Calculated properties

[HSE06 on r²SCAN geometries] a-InZnO (In:Zn = 1:2), O atom (bonded to 1 In and 2 Zn; to 1 In and 3 Zn without the defect; 2.16 Å from the defect) at an O vacancy holding one H (charge +1; as H on metal; the missing O was bonded to 1 In and 3 Zn; nearest metals Zn at 1.9 Å, Zn at 1.9 Å, In at 2.4 Å, Zn at 2.8 Å and In at 3.0 Å) (remark: such values missed their lab check; a learned potential made the glass; includes a lasting rearrangement of the glass): C_Q(¹⁷O) = 4.00 MHz
[DFT (r2SCAN)] In-Ga-Zn oxide (amorphous, 1:1:2 metal atomic ratio), O atom (bonded to 1 In, 1 Ga and 1 Zn; 3.35 Å from the defect) at an O vacancy with one H 2.1 Å away (charge -1; as H on metal; the missing O was bonded to 1 Ga and 3 Zn; the metals nearest to the vacant site are Ga at 1.5 Å, Zn at 1.7 Å, Zn at 1.8 Å, Zn at 2.0 Å and Zn at 3.3 Å) (remark: such values missed their lab check; a learned potential made the glass; it may ionize in a larger cell; metals trap two of the electrons, and in HSE06 such forms are almost never as stable as charge +1): C_Q(¹⁷O) = 5.57 MHz, asymmetry ηQ of the quadrupole coupling tensor = 0.48
[HSE06 on r²SCAN geometries] In-Ga-Zn oxide (amorphous, 3:2:1 metal atomic ratio), O atom (bonded to 1 In and 2 Ga; 3.37 Å from the defect) at interstitial H (charge +1; as a hydroxyl; nearest metals Ga at 2.4 Å, In at 2.6 Å, Ga at 2.7 Å, Ga at 2.7 Å and In at 3.2 Å) (remark: such values missed their lab check; a learned potential made the glass): C_Q(¹⁷O) = 5.59 MHz
[HSE06 on r²SCAN geometries] In-Ga-Zn oxide (amorphous, 2:1:2 metal atomic ratio), O atom (bonded to 3 In and 1 Zn; 3.22 Å from the defect) at an O vacancy (charge +2; the missing O was bonded to 2 In, 1 Ga and 1 Zn; nearest metals Ga at 1.6 Å, Zn at 1.9 Å, In at 2.5 Å, In at 2.7 Å and In at 3.3 Å) (remark: such values missed their lab check; a learned potential made the glass; includes a lasting rearrangement of the glass): C_Q(¹⁷O) = -2.46 MHz
[r²SCAN with semicore states] a-InZnO (In:Zn = 5:1), O atom (bonded to 3 In at 2.07 to 2.12 Å), defect-free, quenched sample 4 (remark: such values missed their lab check; a learned potential made the glass): C_Q(¹⁷O) = 5.85 MHz
[LAK on r²SCAN geometries] amorphous In-Ga oxide (In:Ga = 3:1), O atom (bonded to 2 In and 1 Ga; 1.74 Å from the defect) at interstitial H (charge -1; as a hydroxyl; nearest metals Ga at 2.4 Å, In at 2.4 Å, In at 2.5 Å, In at 2.7 Å and In at 3.5 Å) (remark: such values missed their lab check; a learned potential made the glass; metals trap two of the electrons, and in HSE06 such forms are almost never as stable as charge +1; includes a lasting rearrangement of the glass): C_Q(¹⁷O) = 4.00 MHz
[HSE06 on r²SCAN geometries] In-Ga-Zn oxide (amorphous, 3:1:1 metal atomic ratio), O atom (bonded to 3 In and 1 Zn; 3.58 Å from the defect) at an O vacancy (charge 0; the missing O was bonded to 2 In and 2 Zn; nearest metals Zn at 1.6 Å, Zn at 1.8 Å, In at 1.8 Å, In at 2.5 Å and Zn at 3.7 Å) (remark: such values missed their lab check; a learned potential made the glass): C_Q(¹⁷O) = -1.93 MHz
[HSE06 on r²SCAN geometries] amorphous In-Zn oxide (In:Zn = 1:5), O atom (bonded to 4 Zn; 4.00 Å from the defect) at interstitial H (charge -1; as H on metal; nearest metals Zn at 1.7 Å, Zn at 1.7 Å, Zn at 1.9 Å, Zn at 3.1 Å and Zn at 3.2 Å) (remark: such values missed their lab check; a learned potential made the glass; usually not the lowest form at this charge): C_Q(¹⁷O) = 1.23 MHz
[LAK on r²SCAN geometries] a-GaZnO (Ga:Zn = 2:1), O atom (bonded to 2 Ga and 1 Zn; 3.64 Å from the defect) (the lower in coupling of 2 such) at interstitial H (charge -1; as H on metal; nearest metals Zn at 1.6 Å, Ga at 1.9 Å, Ga at 2.9 Å, Ga at 2.9 Å and Ga at 3.0 Å) (remark: such values missed their lab check; a learned potential made the glass; usually not the lowest form at this charge): C_Q(¹⁷O) = 3.64 MHz
[DFT (r2SCAN)] a-InZnO (In:Zn = 2:1), O atom (bonded to 4 In; 2.95 Å from the defect) at an O vacancy (charge 0; the missing O was bonded to 3 In and 1 Zn; nearest metals In at 1.2 Å, In at 2.2 Å, In at 2.4 Å, Zn at 2.6 Å and In at 3.6 Å) (remark: such values missed their lab check; a learned potential made the glass; it may ionize in a larger cell): C_Q(¹⁷O) = 1.28 MHz, asymmetry ηQ of the quadrupole coupling tensor = 0.44
[LAK on r²SCAN geometries] non-crystalline Ga2O3, O atom (bonded to 3 Ga; 3.64 Å from the defect) at an O vacancy holding one H (charge -1; as H on metal; the missing O was bonded to 3 Ga; nearest metals Ga at 1.9 Å, Ga at 2.0 Å, Ga at 2.2 Å, Ga at 3.0 Å and Ga at 3.2 Å) (remark: such values missed their lab check; a learned potential made the glass; metals trap two of the electrons): C_Q(¹⁷O) = 4.99 MHz
[DFT (r2SCAN)] a-InGaO (In:Ga = 1:1), O atom (bonded to 4 In; 3.23 Å from the defect) at an O vacancy with one H 2.1 Å away (charge -1; as H on metal; the missing O was bonded to 2 In and 1 Ga; the metals nearest to the vacant site are Ga at 1.6 Å, In at 2.0 Å, In at 2.2 Å, In at 3.7 Å and Ga at 3.7 Å) (remark: such values missed their lab check; a learned potential made the glass; it may ionize in a larger cell; metals trap two of the electrons, and in HSE06 such forms are almost never as stable as charge +1): C_Q(¹⁷O) = -1.71 MHz, asymmetry ηQ of the quadrupole coupling tensor = 0.49
[DFT (r2SCAN)] a-GaZnO (Ga:Zn = 1:1), O atom (bonded to 2 Ga and 1 Zn; 1.59 Å from the defect) at interstitial H (charge -1; as a hydroxyl; nearest metals Ga at 2.4 Å, Zn at 2.5 Å, Zn at 2.5 Å, Ga at 2.8 Å and Ga at 3.0 Å) (remark: such values missed their lab check; a learned potential made the glass; metals trap two of the electrons): C_Q(¹⁷O) = 3.48 MHz, asymmetry ηQ of the quadrupole coupling tensor = 0.44
[HSE06 on r²SCAN geometries] In-Ga-Zn oxide (amorphous, 1:3:6 metal atomic ratio), O atom (bonded to 1 Ga and 2 Zn; 3.90 Å from the defect) at interstitial H (charge +1; as a hydroxyl; nearest metals Ga at 2.4 Å, Ga at 2.5 Å, Zn at 2.8 Å, In at 3.4 Å and Zn at 3.5 Å) (remark: such values missed their lab check; a learned potential made the glass): C_Q(¹⁷O) = 5.47 MHz
[DFT (r2SCAN)] a-GaZnO (Ga:Zn = 5:1), O atom (bonded to 2 Ga; to 3 Ga without the defect; 3.76 Å from the defect) at interstitial H (charge -1; as a hydroxyl; nearest metals Ga at 2.4 Å, Ga at 2.5 Å, Ga at 2.8 Å, Ga at 3.0 Å and Ga at 3.2 Å) (remark: such values missed their lab check; a learned potential made the glass; metals trap two of the electrons; includes a lasting rearrangement of the glass): C_Q(¹⁷O) = -5.90 MHz, asymmetry ηQ of the quadrupole coupling tensor = 0.70
[HSE06 on r²SCAN geometries] amorphous In-Ga oxide (In:Ga = 1:2), O atom (bonded to 1 In and 2 Ga; 3.82 Å from the defect) at interstitial H (charge -1; as a hydroxyl; nearest metals Ga at 2.5 Å, In at 2.7 Å, Ga at 2.8 Å, Ga at 3.0 Å and In at 3.1 Å) (remark: such values missed their lab check; a learned potential made the glass; metals trap two of the electrons, and in HSE06 such forms are almost never as stable as charge +1): C_Q(¹⁷O) = 5.45 MHz